crystal & space group & system & functional & remark & result \\
\hline
BaF2(111) & - & reaction Ba(C2H5)* + F* + C2H6(g) → Ba(C2H5)2* + HF(g) at a top Ba atom (originally bonded to 7 F), 1.48 nm² cell & RPBE//r2SCAN+rVV10 & not checked against measurements & ΔE of ligand uptake 3.51 eV \\
4H-SiC & - & defect pair of a substitutional vanadium impurity at the Si site and a native C interstitial, 4H polytype, charge +2, spin 1/2, on the quasi-cubic site of Si, about Cs symmetry, nucleus: C with 2 C at 1.44 to 1.46 Å and 1 V at 1.78 Å, part of the defect, 1.78 Å from the atom with the most spin & r2SCAN on HSE06 geometries & - & local spin population from Voronoi analysis 0.243 electrons \\
non-crystalline In–Ga–Zn oxide with [In]:[Ga]:[Zn] = 1:2:1 & - & O atom (bonded to 1 In and 2 Ga; 3.18 Å from the defect) at an O vacancy with one H 2.4 Å away (charge -1; as H on metal; the missing O was bonded to 3 Ga; the metals nearest to the vacant site are Ga at 1.4 Å, Zn at 2.0 Å, Ga at 2.3 Å, Zn at 3.0 Å and Ga at 3.2 Å) & r2SCAN meta-GGA & such values missed their lab check; a learned potential made the glass; metals trap two of the electrons, and in HSE06 such forms are almost never as stable as charge +1 & ¹⁷O quadrupolar coupling constant C_Q 3.50 MHz; quadrupolar asymmetry 0.70 \\
a bilayer of BiTeI (Te-Bi-I from the bottom) midway between AbC AcB and AbC BaC stacking & - & sites lettered from the bottom, anions in capitals & HSE06-D3(BJ) on r2SCAN+rVV10 geometries & not checked against measurements; sensitive to the layer spacing, which this method didn't relax & relative stacking energy (AbC AcB set to zero) 28.90 meV per unit cell \\
Li-doped monoclinic Hf0.5Zr0.5O2 (P21/c) with Li on 6.25% of cation sites and charge-compensating vacancies on 4.69% of O sites & - & stress-free, one quasi-random Hf15Zr15Li2O61 cell & HSE06 on r2SCAN+rVV10 geometries & not checked against measurements; the polar phase is strongly distorted & energy of the highest filled state with respect to the polar Pca2_1 phase's, with the anions as the alignment reference -0.02 eV; conduction band edge relative to that of the polar Pca21 phase, with levels aligned at the anions -0.19 eV \\
reaction Si3H8* → SiH3SiH2SiH2* + H* on Si-terminated MnP-type RhSi(011) (axes b < a < c) precovered with 10.1 F per nm² & - & 1.58 nm² cell & harmonic transition-state theory on optB88-vdW//rev-vdW-DF2 & the same calculation in rev-vdW-DF2 missed its lab check on clean surfaces' barriers; the layer has a lower arrangement that the search missed; the surface itself rearranges; counts from the reactant's rearranged layer; may include a further rebuilding of the surface; a lower path, on which other bonds change too, may exist; the barrier may be too low, as DFT didn't follow the whole path; any barrier to entering the layer is left out; DFT didn't follow the whole path & log10 of the reactive sticking coefficient at 300 °C, neglecting site blocking by the layer 0.0 \\
free-standing (111) slab of polar orthorhombic (Pca21) ZrO2 with 6 cation layers & - & polar axis c, with 1 × (OH⁻ added on the positive face and H⁺ added on the negative face), doped with 1 Si for Zr per 46 Å² cell, dopants in the outermost cation layer at the polarization's negative face & r2SCAN+rVV10 & not checked against measurements; includes a lasting rearrangement of the host; sensitive to the arrangement of H & change in vacuum-level discontinuity on dopant incorporation (surface with positive polarization charge minus surface with negative polarization charge) -0.79 eV \\
a-Hf2Si2O5N2 & - & reaction Hf-O + NH3 → Hf-NH2 + H-O of one molecule with one Hf-O bond, at one 2.33 Å bond picked as typical, with the attacked Hf bonded to 5 O and 2 N, and the leaving O to 1 Si and 2 Hf at angles of 87° and 108° to the bond & r2SCAN+rVV10 & this method missed its lab check on reaction energies; a learned potential made the glass; other bonds change too; the search is unsure in glasses with a metal; the attacked bond doesn't fully break & reaction energy ΔE referenced to the isolated molecule and the bare glass, negative if favorable 0.89 eV \\
amorphous gallium-zinc oxide (1:1 Ga:Zn) & - & Ga atom (bonded to 4 O; 3.48 Å from the defect) at an O vacancy (charge 0; the missing O was bonded to 2 Ga and 1 Zn; nearest metals Ga at 1.2 Å, Ga at 1.7 Å, Zn at 2.7 Å, Ga at 3.1 Å and Zn at 3.3 Å) & r2SCAN meta-GGA & not checked against measurements; a learned potential made the glass; with the core hole its sign may differ & initial-state gallium 1s core-electron binding energy minus its mean value in the film without defects -0.26 eV; ΔEB(Ga 1s, initial state) with respect to the same site in the defect-free cell 0.14 eV \\
reactant complex of the gas-phase oxidative addition IrCp + NH3 → IrH(NH2)Cp & - & triplet & ωB97M-V//ωB97X-D3(BJ) & not checked against measurements; strong spin-orbit coupling is left out & enthalpy at 298 K with respect to the infinitely separated reactants -159.1 kJ mol⁻¹ \\
face-centered cubic Au & - & v(Au)-mediated Ta(Au) diffusion, path: the lowest for long-range travel & r2SCAN meta-GGA & the same calculation in PBEsol missed its lab check & ΔP_min, lowest principal value of the transition-state elastic dipole tensor less the orientational average of the ground-state one (P > 0 for expansion) 0.5 eV; middle principal value of the elastic dipole difference between the transition state and the orientational average of the ground state, positive for expansion 2.3 eV; largest eigenvalue of ΔPij = Pij(saddle) − ⟨Pij(ground state)⟩ averaged over orientations (positive for lattice expansion) 8.7 eV \\
uncoated rutile-phase SnO2(110) & - & ordered monolayer of the amine C8H19N (R-NH2 → RNH2*, R = octyl) & BEEF-vdW on rev-vdW-DF2 geometries & not checked against measurements; sensitive to the slab's thickness; a small difference, which magnifies errors & differential reaction energy per molecule from 2.33 to 3.11 molecules/nm² (negative = favorable) -1.1 eV \\
(2×1) Ge(100) with one hydrogen atom chemisorbed on each atom of the surface dimers & - & etch step (*Ge)2GeI2 + HI(g) → (*Ge)GeI3 + *GeH (HI breaking the Ge-Ge back bond; once the site has reacted with 1 HI), 1.28 nm² cell & transition-state theory on rev-vdW-DF2//r2SCAN+rVV10 & r2SCAN+rVV10 missed its lab check on barriers; a lower path may exist & log₁₀[r(1 Torr, 25 °C)/s⁻¹] for reaction from the gas phase (r per free site) -10.8; log₁₀[r(1 Torr, 250 °C)/s⁻¹] for reaction from the gas phase (r per free site) -4.9; log₁₀[r(1 Torr, 600 °C)/s⁻¹] for reaction from the gas phase (r per free site) -1.6; log₁₀ of the surface reaction rate constant k (s⁻¹) from the adsorbed state at 25 °C -5.2; log₁₀ of the surface reaction rate constant k (s⁻¹) from the adsorbed state at 250 °C 2.3; log₁₀ of the surface reaction rate constant k (s⁻¹) from the adsorbed state at 600 °C 6.3 \\
Ti2AlN & P6_3/mmc & Fe(i) migration & RPBE on r2SCAN geometries & not checked against measurements & migration barrier within the (001) plane 0.31 eV; upper bound on the migration barrier for three-dimensional diffusion 4.68 eV; transition-state solution energy of Fe, highest saddle, vs. elemental bulk Fe 2.22 eV \\
theta-Al2O3 & - & Hf(Al)–v(Al), charge +1, spin 3/2, on the Al site with 4 O at a mean 1.77 Å and the Al site with 4 O at a mean 1.77 Å, about Cs symmetry, nucleus: Al with 6 O at 1.87 to 2.00 Å, 1.89 Å from the atom with the most spin, mean of 2 alike & DD-PBE0 on HSE06 geometries & the ground state is unsure & aluminum-27 nuclear quadrupole coupling eQV_zz/h 3.14 MHz; local spin population from Voronoi analysis -0.005 electrons \\
Si3Ge (P-4m2) with a substitutional C concentration of 1.9×10²⁰/cm³ (0.521% of Si lattice sites) & - & ordered alloy, periodic array of neutral dopants, site beside 4 Si, at the undoped r2SCAN lattice, site symmetry -42m, no spin-orbit coupling & r2SCAN meta-GGA & the same calculation in HSE06 missed its lab check; another form is close in energy, and other methods may prefer it & calculated doping-induced band gap change between the host-like band edges -0.006 eV \\
Co & Fm-3m & interstitial H paired with Mn substituting for Co, 108-site supercell & PBEsol on rescaled r2SCAN geometries & not checked against measurements; only an order of magnitude, with no vibrational entropy & base-10 logarithm of the mass-action constant for pair formation at 100 °C (dilute solution, concentrations per host atom) 1.7; base-10 logarithm of the mass-action constant for pair formation at 400 °C (dilute solution, concentrations per host atom) 1.4 \\
reaction Hf(N(CH3)2)2* + H* → Hf(N(CH3)2)* + HN(CH3)2* on Hf/N-terminated HfN(100) & - & - & harmonic transition-state theory on RPBE//rev-vdW-DF2 & the saddle is only one stage's, and another may be higher; a much lower path may exist; DFT didn't follow the whole path & log10 of the forward rate constant in s⁻¹ at 200 °C, per site at unit coverages -13.1; log10 of the forward rate constant in s⁻¹ at 300 °C, per site at unit coverages -8.5; log10 of the forward rate constant in s⁻¹ at 400 °C, per site at unit coverages -5.2; log10 of the reverse rate constant in s⁻¹ at 300 °C, per site at unit coverages 7.0 \\
monoclinic ZrO2 & - & F(O)–Sc(Zr), in its lowest form at each charge & HSEsol & not checked against measurements & (+1/0) donor level above the valence band 0.26 eV; linear pressure coefficient of ε(+1/0) − E_VBM 6 meV/GPa; pressure coefficient of the energy separation from the (+1/0) level up to the CBM 1 meV/GPa \\
Ga and Lu co-doped wurtzite AlN (8.33% and 8.33% of cation sites, respectively) & - & stress-free, one quasi-random Al40Ga4Lu4N48 cell & HSE06 on r2SCAN+rVV10 geometries & this method missed its lab check & calculated energy gap (counting any defect levels) 5.0 eV \\
reaction Pt(CH3)2(CO)2(g) + 5/2 O2(g) → Pt(s) + 2 CO2(g) + 2 CO(g) + 2 H2(g) + H2O(g) & - & - & ωB97M(2) with measured sublimation enthalpies & the same calculation in ωB97M-V missed its lab check & change in enthalpy on reaction, ΔH, at 298 K -10.15 eV \\
α-cristobalite SiO2(101) with 4.9 single silanols per nm² & - & reaction O-Co(C5H5)* + NH3 → O-Co(NH2)* + CpH (co-reactant's ligand exchange; following O-H* + CoCp2 → O-Co(C5H5)* + CpH; the grafted Co is bonded to one O and one OH of the surface), 1.63 nm² cell & HSE06-D3(BJ)//r2SCAN+rVV10 & r2SCAN+rVV10 missed its lab check on barriers; a spin crossing wasn't calculated; the reference surface isn't in its lowest form & transition-state energy relative to the adsorbed state 1.93 eV; reverse reaction barrier relative to the adsorbed product state 0.35 eV; overall energy barrier including desorption (largest rise from any state to a later one) 2.14 eV \\
amorphous Si3N4 with 4.3 F and 4.3 NH per nm² & - & etch step (*N)2(*NH)SiF + HF(g) → (*N)(*NH)SiF2 + *NH (HF breaking the Si-N back bond (to *N)), at the Si that starts bonded to F at 1.59, N at 1.69, N at 1.80 and N at 1.84 Å, whose 1.80 Å bond breaks, 1.16 nm² cell & r2SCAN+rVV10 & one patch of a glass that a learned potential made; one site of one small amorphous model; the surface is metastable, as it has a lower form & Hirshfeld charge on the reacting Si atom at the transition state 0.55 e; Hirshfeld charge on the reacting F atom at the transition state -0.21 e; Hirshfeld charge on the reacting H atom at the transition state 0.09 e \\
initially bare W(110), then modified (added F: 1.2 per nm²) & - & recoil ejection of WF from the surface, kick along the outward normal to the group WF as a whole with ligands that it shared with its neighbours, which has 10 W-W and 1 F-W bonds to the surface and whose W lies 1.62 Å below the highest atom, 0.85 nm² cell at 0 K & r2SCAN molecular dynamics & this method missed its lab check on differences between elements' cohesive energies; the threshold for a recoil of one of its atoms alone could be quite different & threshold recoil energy 11.1 eV; ratio of the threshold recoil energy Tth to the fixed-atom removal energy E_rem 1.08 \\
F on S's site in free-standing monolayer MoS2 (2H) under 2% biaxial tension & - & - & HSE06 hybrid DFT & such sites, shapes and spins missed their lab check & nearest-neighbour F–Mo distance in charge state -1 2.17 Å; Bader charge on F (q = -1) -0.75 e \\
H-occupied O vacancy in amorphous In-Sn oxide with In:Sn = 1:1 & - & charge -1, with H bonded to Sn at 1.78 Å, and 2.33 Å from the nearest O & r2SCAN meta-GGA & a learned potential made the glass; this method's wavenumbers just missed their lab check & highest-frequency H vibrational mode (harmonic) 1641 1/cm; net atomic charge of H from Bader analysis -0.45 e \\
ZnO (hexagonal, P63mc) with 2.78% V occupancy on the Zn site (1.2×10²¹ cm⁻³) & - & periodic array of neutral dopants, at the undoped r2SCAN lattice, no spin-orbit coupling & r2SCAN meta-GGA & not checked against measurements & centre energy of the second-lowest majority-spin V d band in the conduction band relative to Ev 3.68 eV; E_min − E_VBM of the second-lowest majority-spin V d level in the conduction band 3.28 eV; E_top(second-lowest V d level, majority spin, in CB) − E_VBM 3.96 eV; filling of the second-lowest majority-spin V d level in the conduction band 0.0 %; fraction of the second-lowest majority-spin V d conduction-band state localized on V 63 % \\
F ingress at the Si-terminated (021) face of ZrSi2 & - & axes c < a < b, the most weakly bound atom of an adsorbed layer of 9.8 F atoms/nm² (6 per cell), with the others left on the surface, from its most stable site on the surface to that up to 2.58 Å deep & RPBE on rescaled rev-vdW-DF2 geometries & not checked against measurements; a whole plane shifted sideways, so it may depend on the slab's size; the saddle leads to a state with another adatom moved & overall activation barrier Ea (not ZPE-corrected) 3.98 eV \\
bare Ru(0001) & - & band of the antisymmetric Ru-O stretch of O bonded to three Ru (3 modes per cell) at the reacting site after the step RuO4 → RuO3* + O*, 1.0 nm² cell & r2SCAN+rVV10 & such values missed their lab check in r2SCAN+rVV10; the product may have lower forms & harmonic vibrational frequency of the band's lowest mode 417 1/cm; harmonic wavenumber of the highest mode in the band 434 1/cm \\
NbAs & I4_1md & freestanding 1.13 nm thick membrane with (112) surface orientation, made, 10 atomic layers, unlike faces with the top one Nb-terminated, with 3.2 Cl atoms/nm² adsorbed in an ordered layer on the top face, 300 K, current along [11-1] & RPBE on rescaled r2SCAN geometries & not checked against measurements; functionals differ widely on its moments; another spin state competes & ballistic conductance per unit width 2.85 G₀/nm; ballistic conductance per unit cross-sectional area 0.194 ×10¹⁵ S/m²; specific ballistic conductance (G/A) divided by its bulk value 6.07; fraction of bulk conductivity at the same constant scattering time 3.37; G↑/(G↑ + G↓) in the ballistic limit (↑ = majority spin) 52 %; ballistic conductance relative to the clean film along the same crystal direction 0.859 \\
amorphous In-Ga-Zn oxide (In:Ga:Zn = 1:4:1) & - & Ga atom (neighbours O at 1.85, 1.89, 1.94 and 2.00 Å; H at 1.63 Å; nearest metal Ga at 3.09 Å; 1.63 Å from the defect) at interstitial H (charge -1; as H on metal; nearest metals Ga at 1.6 Å, Zn at 1.8 Å, Ga at 2.8 Å, Ga at 2.9 Å and Ga at 3.0 Å) & HSE06 on r2SCAN geometries & such values missed their lab check; a learned potential made the glass; usually not the lowest form at this charge & C_Q (e²qQ/h) of ⁷¹Ga 22.5 MHz; quadrupolar asymmetry 0.77 \\
TiN(111) surface with every next-layer N site occupied by NH & - & reaction N-H* + Sn(NMe2)4 → N-Sn(NMe2)3* + HNMe2 (first ligand exchange), 0.93 nm² cell & r2SCAN+rVV10 & a structure isn't fully relaxed; the saddle covers only part of the step & d(H–N) at the TS (bond formed) 1.25 Å; d(Sn–N) at the TS (bond formed) 4.31 Å; R(N-H) in the transition-state geometry, bond broken 1.35 Å; R(Sn-N) in the transition-state geometry, bond broken 2.25 Å; lower bound on the imaginary mode frequency at the first-order saddle point 1136 1/cm \\